First-principles data

Zr3Si(100)/strontium bismuth tantalate (100) interface; r2SCAN+rVV10; shortest distance across: 2.05 Å
I4/mmm WSi2(110) on R-3m KDyS2(10-14); r2SCAN+rVV10; shortest distance across: 2.63 Å; interface dipole: 1.03 eV
titanium monosilicide (110)/lanthanum oxyorthosilicate (10-1) interface; r2SCAN+rVV10; shortest distance across: 1.92 Å; interface dipole: 1.13 eV
pentavanadium trisilicide (110)/SmSI(0001) interface; r2SCAN+rVV10; shortest distance across: 2.89 Å; interface dipole: 0.47 eV
I4/mmm WSi2(001) on P21/c Ba2Bi2O5(011); r2SCAN+rVV10; shortest distance across: 1.64 Å; interface dipole: 2.24 eV
copper dialuminide (110)/Rb2HgO2(001) interface; r2SCAN+rVV10; shortest distance across: 1.81 Å; interface dipole: 3.94 eV
Ba2PCl(10-14)/silver oxide (100) interface; r2SCAN+rVV10; shortest distance across: 2.37 Å; interface dipole: -1.01 eV
Pm-3m CoAl(110) on R-3m Bi2Se3(0001); r2SCAN+rVV10; shortest distance across: 2.31 Å; interface dipole: -0.06 eV
Nb3Se4(10-10)/silica(001) [I-42d] interface; r2SCAN+rVV10; shortest distance across: 2.28 Å; interface dipole: -4.57 eV
Mo5Ge3(100)/Ba4As2O(001) interface; r2SCAN+rVV10; shortest distance across: 2.61 Å; interface dipole: 1.05 eV
zinc tin phosphide (100)/magnesium germanium phosphide (001) interface; r2SCAN+rVV10; shortest distance across: 2.33 Å
V2GaC(0001)/silicon carbide (110) [F-43m] interface; r2SCAN+rVV10; shortest distance across: 2.09 Å; interface dipole: 0.05 eV